Calculated properties

ScInSi$_{2}$O$_{7}$ (#5); r²SCAN (remark: doubtful: it includes the strain energy of another functional's geometry); formation energy -3.00 eV/atom
TiAlN$_{2}$ (#123); LDA; density of states within about 0.2 eV of the Fermi energy 0.251 states/eV per atom; average band velocity magnitude at E$_{F}$ 6.740 10⁵ m/s; Voigt–Reuss–Hill shear modulus 204.7 GPa; polycrystalline Young's modulus (Hill) 497.3 GPa; C$_{11}$ 602.5 GPa; C$_{12}$ 134.8 GPa [expt.: Ti0.5Al0.5N (alloy): Young's modulus 450 GPa (film, approximate, sputtered coating, residual stress -1.5 GPa)]
Au$_{3}$Pb (#221); r²SCAN; density of states within about 0.2 eV of the Fermi energy 0.309 states/eV per atom; average band velocity magnitude at E$_{F}$ 9.294 10⁵ m/s
LiMg (#187); PBEsol; C$_{33}$ 55.54 GPa; C$_{44}$ 9.69 GPa; Hill-averaged Poisson ratio 0.339; isotropic aggregate V$_{P}$ 5.530 km s⁻¹; shear sound speed (polycrystalline) 2.727 km s⁻¹; elastic-constant Debye temperature T$_{D}$ 330.6 K